Calculated properties

Sc₆GeS₃ [P2₁/m, no. 11] | r2SCAN meta-GGA | shortest Sc–S bond length: 2.48 Å | shortest Sc–Ge bond length: 2.72 Å
Rb6I3Br2Cl [C2/m] | r2SCAN+rVV10 | hole mass along the b-axis: 2.5 m0 | hole mass along an axis tilted 22° from [101]: 3.3 m0 | hole mass along an axis tilted 19° from [10−1]: 28 m0
Pd₅Sb [C2/m, no. 12] | r2SCAN meta-GGA | worst-axis ρ0λ: 16.1 ×10⁻¹⁶ Ω m²
Sc4Ir7Si6 [Im-3m] | r2SCAN meta-GGA | average Bader volume per Sc atom: 9.8 Å3 | average Bader volume per Ir atom: 20.3 Å3 | average Bader volume per Si atom: 12.9 Å3
Hf4MnCuP2 [Pm] | r2SCAN meta-GGA | plasma frequency: 2.58 eV | rms electron group velocity at EF: 3.30 ×10⁵ m/s | resistivity–mean free path product (ρλ): 26.3 ×10⁻¹⁶ Ω m² | lowest Drude plasma frequency: 1.66 eV | max. plasma freq.: 3.57 eV | resistivity–mean free path product along the best axis: 15.1 ×10⁻¹⁶ Ω m²
CaMg₄Pd [Pmma, no. 51] | r2SCAN meta-GGA | Ca-3d N(EF) per eV per Ca atom: 0.71 | Pd-4d N(EF) per eV per Pd atom: 0.096
NaLi₂PbF₈ [P2/m, no. 10] | r2SCAN meta-GGA | mean atomic volume: 12.3 Å^3/atom
CaScAu2 [P4/mmm] | r2SCAN meta-GGA | visible transmittance T_vis at a film thickness of 10 nm: 56 % | bandwidth of hyperbolic dispersion: 0.00 eV | mean imaginary part of the interband dielectric function from 800 to 2500 nm: 14